Computed values

| crystal | space group | system | functional | remark | result |
|---|---|---|---|---|---|
| low-cristobalite SiO$_{2}$(101) (single-silanol coverage: 4.9 nm⁻²) | - | band of the bend of OH bonded to Si (the 2nd highest in wavenumber of 3 such; one mode per cell) at the reacting site after the step O-H* + SiMe2(NMe2)2 → O-SiMe(NMe2)2* + CH4, cell area 1.6 nm² | rev-vdW-DF2 | such values missed their lab check in r2SCAN+rVV10; the product may have lower forms | ν̃_harm 1030 1/cm |
| OH-terminated α-Al$_{2}$O$_{3}$(0001) with 15.3 bridging OH nm⁻² | - | band of the rock of CH3 bonded to Si (mixed with the bend of OH bonded to two Al; the higher in wavenumber of 2 such; 4 modes per cell) at the reacting site after the step O-H* + SiMe2(NMe2)2 → O-SiMe2(NMe2)* + HNMe2, cell area 1.4 nm² | rev-vdW-DF2 | such values missed their lab check in r2SCAN+rVV10; the product may have lower forms | harmonic freq. (intensity-weighted avg.) 782 1/cm |
| gaseous SnCl(OH)⁻ | - | doublet, anion of: chloro(hydroxo)tin | ωB97X-D3(BJ) | - | harmonic vibrational wavenumber (mode 1 of 6, in increasing order) 148 1/cm; harmonic vibrational wavenumber (mode 2 of 6, in increasing order) 195 1/cm; harmonic vibrational wavenumber (mode 3 of 6, in increasing order) 256 1/cm; harmonic vibrational wavenumber (mode 4 of 6, in increasing order) 510 1/cm; harmonic vibrational wavenumber (mode 5 of 6, in increasing order) 780 1/cm; harmonic vibrational wavenumber (mode 6 of 6, in increasing order) 3877 1/cm |
| alpha-Ge | - | C interstitial, at the measured lattice, charge 0, Cs symmetry, local vibrational mode: the 3rd highest of 3 | r2SCAN meta-GGA | the ground state's spin is unsure | ν$_{harm}$ 321 1/cm; vibrational wavenumber in the harmonic approximation using a cell with 64 sites and a single k point 316 1/cm; harmonic LVM frequency (defect carbon as ¹³C instead of ¹²C) 317 1/cm |
| H/Si(110) (H-capped everywhere but the reacting site) | - | band of the Si-H stretch of SiH bonded to three Si (2 modes per cell) at the reacting site before the step SiH3Cl(g) → SiH3* + Cl* (at two bonded surface atoms (bare Si and bare Si)), cell area 1.3 nm² | DFT (PBEsol) | - | harmonic freq. (intensity-weighted avg.) 2082 1/cm |
| β-Si$_{3}$N$_{4}$(0001) with 6.0 NH$_{2}$/nm² and 6.0 NH/nm² | - | band of the antisymmetric deformation of CH3 bonded to Si (6 modes per cell) at the reacting site after the step N-H* + SiMe3Cl → N-SiMe3* + HCl, cell area 1.5 nm² | rev-vdW-DF2 | such values missed their lab check in r2SCAN+rVV10; the product may have lower forms | harmonic freq. (intensity-weighted avg.) 1411 1/cm |
| baddeleyite (O$_{2}$Zr) | - | missing O atom complexed with the H interstitial, charge +1, at a 3-fold site of O, C1 symmetry, local vibrational mode: the highest of 2 | PBEsol at r²SCAN's lattice | the H fills the vacancy | ν$_{harm}$ 1281 1/cm |
| 4H-CSi | P6$_{3}$mc | P substituting for Si complexed with interstitial C, 4H polytype, charge 0, Cs symmetry, local vibrational mode: the 3rd highest of 4, mostly of atoms other than the defect's C and P, in a phonon gap | r2SCAN meta-GGA | its lab check passed, but had no case like this | ν$_{harm}$ 721 1/cm |